HSE06 + one-dimensional multiphonon theory predicts that As on O's site in monoclinic HfO2 in P21/c (on the O site with 3 Hf neighbours at a mean 2.08 Å, net spin 0 μB at charge +5 and 1 μB at charge +4, in a metastable form at charge +4) (remark: it has rearranged away from the named sites; one charge is never the lowest (negative U); the host also self-traps holes; the repulsion is overstated; such values missed their lab check badly, and real capture can be far faster) has a direct MPE hole capture cross section at 300 K (initial charge +4) of 8.7e-24 cm², a direct MPE hole capture cross section at 450 K (initial charge +4) of 2.2e-22 cm², a hole capture coefficient Cp at 300 K by direct multiphonon capture, initial charge state +4 of 5.7e-17 cm³/s and an activation energy of the hole capture cross section near 300 K for charge state +4 of 0.22 eV.

r2SCAN + one-dimensional multiphonon theory with HSE06 coupling predicts that substitutional Fe (Fe_Si) in diamond cubic Si (net spin 3 μB at charge +1 and 4 μB at charge 0) (remark: the spin is unsure; the carrier changes its orbital on the way; such values missed their lab check badly, and real capture can be far faster) has a direct MPE hole capture cross section at 300 K (initial charge 0) of 4.1e-14 cm².

HSE06 + one-dimensional multiphonon theory gives a complex of a substitutional Cl impurity at the C site and a vacant C site (Cl_C–Va_C) in 4H-SiC in P6_3mc (on the hexagonal site of C and the hexagonal site of C, net spin 0 μB at charge +1 and 1 μB at charge 0) (remark: from an extrapolated curve; near or past the s-wave limit, so it only shows fast capture; such values missed their lab check badly, and real capture can be far faster) a direct non-radiative multiphonon capture cross-section for electrons at 300 K, defect initially in charge state +1 of 1.1e-13 cm², a direct non-radiative multiphonon capture cross-section for electrons at 150 K, defect initially in charge state +1 of 2.2e-13 cm², a direct non-radiative multiphonon capture cross-section for electrons at 450 K, defect initially in charge state +1 of 8.1e-14 cm², a Cn (300 K, direct multiphonon capture, defect charge q = +1 before capture) of 2.2e-06 cm³/s and an activation energy of the electron capture cross-section near 300 K, charge state +1 of -0.02 eV.

HSE06 + one-dimensional multiphonon theory gives a complex of a substitutional Sn impurity at the Ga site and a vacant N site (Sn_Ga–Va_N) in hexagonal GaN (net spin 0 μB at charge +2 and 1 μB at charge +1) (remark: from an extrapolated curve; such values missed their lab check badly, and real capture can be far faster) a direct non-radiative multiphonon capture cross-section for electrons at 300 K, defect initially in charge state +2 of 3.9e-14 cm², a direct non-radiative multiphonon capture cross-section for electrons at 150 K, defect initially in charge state +2 of 8.9e-14 cm², a direct non-radiative multiphonon capture cross-section for electrons at 450 K, defect initially in charge state +2 of 2.3e-14 cm², a Cn (300 K, direct multiphonon capture, defect charge q = +2 before capture) of 1e-06 cm³/s and an activation energy of the electron capture cross-section near 300 K, charge state +2 of -0.03 eV.